{"compound": "Mo", "space_group": "Im-3m", "system": "free-standing 0.6 nm diameter [110] nanowire, 8 atoms per repeat", "method": "r2SCAN", "remark": "magnetic here, unlike the bulk, perhaps spuriously; functionals differ widely on its moments; another spin state competes", "largest atomic magnetic moment [μB]": 0.24, "lowest atomic magnetic moment (negative if opposed to the largest) [μB]": -0.24, "net sum of the atomic magnetic moments (per 8-atom cell) [μB]": 0.00}
{"compound": "Ca-substituted polar orthorhombic ZrO₂ with Ca on 3.12% of cation sites and 1.56% of the O sites vacant to compensate it", "system": "(111) film at 0% biaxial strain, one quasi-random Zr31CaO63 cell, uniform polarization reversal with the polar and spacer layers swapping roles", "method": "PBEsol", "remark": "the same calculation in r2SCAN+rVV10 missed its lab check; real films switch at far lower fields", "intrinsic coercive field from the path's steepest slope (forward) [MV/cm]": 8.2, "intrinsic coercive field from the path's steepest slope (backward) [MV/cm]": 7.2}
{"compound": "Al adatom on a CsCl-type OsAl(100) surface whose outermost layer is aluminum", "system": "ideal cut, lowest-energy termination", "method": "PBEsol", "remark": "not checked against measurements", "effective formation energy (against the bulk, stoichiometric crystal at 300 °C) [eV]": 1.41}
{"compound": "4H-SiC", "space_group": "No. 186", "system": "interstitial Fe atom, net spin 3 μB at charge +1 and 2 μB at charge 0, in a metastable form at charge +1", "method": "r2SCAN", "remark": "this method missed its lab check", "transition level above valence band (+1/0) [eV]": 1.05, "transition level below conduction band (+1/0) [eV]": 1.55}